First-principles data

[transition-state theory on HSE06-D3(BJ)//r²SCAN+rVV10] methylated amorphous SiO₂ as a model for SiOCH, with 2.8 Si–CH₃ nm⁻² and 1.4 OH nm⁻², reaction O-H* + TiI4 → O-TiI3* + HI at a full inhibitor layer of (dimethylamino)trimethylsilane (bound by SiMe3(NMe2) + H* → SiC3H9* + C2H7N; 0.7 per nm²), surface cell area 1.45 nm², p = 10 Pa (remark: not checked against measurements; one patch of a glass that a learned potential made; the slab may have a lower form; with estimated vibrations): Arrhenius activation energy for reaction from the adsorbed state (400 °C) = 1.00 eV, log10 of the rate constant from the adsorbed state in s⁻¹ at 400 °C = 5.8, log10 of the rate constant of the reverse reaction in s⁻¹ at 400 °C = 8.4, EA (Arrhenius) for volatile product desorption at 400 °C = 0.43 eV, log10(k_des/s⁻¹) of the gaseous product at 400 °C = 10.9, log10 of the reaction probability per impingement at T = 400 °C = -5.5
[transition-state theory on optB88-vdW//r²SCAN+rVV10] product state of O-H* + Ru(dmpd)2 → O-Ru(dmpd)* + Hdmpd on amorphous HfO₂ with 6.7 OH per nm², reaction Ru(dmpd)* + H2 → RuH(dmpd)* + H* (with that H on an atom that held the fragment), surface cell area 1.19 nm², p = 10 Pa (remark: not checked against measurements; one patch of a glass that a learned potential made; the precursor's own reaction is doubtful): log10 of the rate constant from the adsorbed state in s⁻¹ at 250 °C = 4.2
[transition-state theory on HSE06-D3(BJ)//r²SCAN+rVV10 (no better than guessing on published processes)] Si0.5Ge0.5(100), with OH on each dimer's Si and H on its Ge, on alternate sides of the row versus amorphous SiO2 with 4.1 OH per nm², initial uptake of Mo(CO)6 with no inhibitor, precursor partial pressure 10 Pa (remark: r2SCAN+rVV10 missed its lab check on sticking probabilities; first steps on ideal surfaces, not a film's selectivity; one patch of a glass that a learned potential made; the slab has a lower form; this approach missed its lab check on selectivity): log10 of the adsorption rate ratio hydroxylated SiGe/SiO₂ at 150 °C = -4.4, log10 of the adsorption rate ratio hydroxylated SiGe/SiO₂ at 250 °C = -3.5, log10 of the adsorption rate ratio hydroxylated SiGe/SiO₂ at 350 °C = -2.9
[optB88-vdW//r²SCAN+rVV10] bare NiSi(010), in the setting Pnma, whose b is the shortest axis, reaction [C4H9S]* + MoCl5 → Cl* + [C4H9S]MoCl4 at a full inhibitor layer of butanethiol (bound by BuSH → C4H9S* + H*; 4.4 per nm²), 1.13 nm² cell (remark: not checked against measurements; other bonds change too; the slab has a lower form): energy change of reaction from isolated reactants to adsorbed products = -1.25 eV, ΔE, separated reactants → separated products = 0.37 eV
[transition-state theory on rev-vdW-DF2//r²SCAN+rVV10] clean Cu(111), (cyclopentadienyl)tris(dimethylamido)hafnium adsorbed on a full inhibitor layer of isopropanol (bound by iPrOH → C3H7O* + ½ H2; 3.4 per nm²), less one molecule per cell,, 1.48 nm² periodic slab model (remark: not checked against measurements; with estimated vibrations): kB T² d ln k_des/dT for molecular desorption at 250 °C = 0.82 eV, log10 of the molecular desorption rate constant in s⁻¹ at 150 °C = 9.4, log10 of the molecular desorption rate constant in s⁻¹ at 250 °C = 11.3, log10 of the molecular desorption rate constant in s⁻¹ at 350 °C = 12.5
[transition-state theory on r²SCAN+rVV10] clean W(110), reaction HfCp(NMe2)3 → C11H22HfN3* + H* (by C-H scission; HfCp(NMe2)3 = (cyclopentadienyl)tris(dimethylamido)hafnium) at a full inhibitor layer of 1-octanethiol (bound by OctSH → C8H17S* + ½ H2; 6.1 per nm²), surface cell area 1.48 nm², p = 10 Pa (remark: not checked against measurements; from a constrained structure, not a true saddle; the inhibitors move aside, over an unknown barrier; with estimated vibrations): log10(A / s⁻¹) for the reaction from the adsorbed state at 250 °C = 8.2, log10 of the rate constant from the adsorbed state in s⁻¹ at 250 °C = -116.1
[transition-state theory on rev-vdW-DF2//r²SCAN+rVV10] a-Al₂O₃ slab with 7.2 surface OH per nm², reaction O-[C3H9Si]* + ZnEt2 → O-ZnEt* + [C3H9Si]Et (ZnEt2 = diethylzinc) at a full inhibitor layer of (dimethylamino)trimethylsilane (bound by SiMe3(NMe2) + H* → SiC3H9* + C2H7N; 2.7 per nm²), surface cell area 1.11 nm², p = 10 Pa (remark: not checked against measurements; one patch of a glass that a learned potential made; the slab has a lower form; with estimated vibrations): log10 of the net turnover frequency in s⁻¹ at 150 °C, neglecting competing reactions = -18.6, log10 of the net turnover frequency in s⁻¹ at 250 °C, neglecting competing reactions = -15.3, log10 of the net turnover frequency in s⁻¹ at 350 °C, neglecting competing reactions = -12.9
[rev-vdW-DF2//r²SCAN+rVV10] bare TiN(100) slab, MoO2Cl2 adsorbed on a full inhibitor layer of butylsilane (bound by SiH3(nBu) → SiC4H11* + ½ H2; 5.6 per nm²), 1.78 nm² periodic slab model (remark: not checked against measurements; it binds more strongly between the inhibitors): adsorption energy of the intact molecule, negative when bound = -0.26 eV
[rev-vdW-DF2//r²SCAN+rVV10] clean Mo(110), MoF6 adsorbed on a full inhibitor layer of pyridine (bound by pyridine → C5H4N* + ½ H2; 4.6 per nm²), 1.54 nm² periodic slab model (remark: not checked against measurements; the adsorbed precursor is ionized, so this holds only at about one per cell): adsorption energy of the intact molecule, negative when bound = -1.99 eV
[RPBE//r²SCAN+rVV10] H-covered Ru(0001) (1 ML, fcc sites), tetrakis(ethylmethylamido)hafnium adsorbed, 1.01 nm² periodic slab model (remark: not checked against measurements; crowded by its periodic images): adsorption energy of the intact molecule, negative when bound = 0.90 eV